Computed values

| Formula | Theory | Remark | Reaction energy for separately adsorbed reactants and products [eV] |
|---|---|---|---|
| bond scission of adsorbed Al(CH3)2Cl that gives Al(CH3)Cl* and CH3* on the Al-terminated (100) surface of NiAl | r2SCAN+rVV10//rev-vdW-DF2 | this method puts whole depositions too far uphill | -0.40 |